At the r²SCAN+rVV10 level, BeGa2I4 [Cm] shows a calculated smallest direct gap of 2.80 eV and a bandgap calculated with spin–orbit coupling (SOC) of 2.27 eV.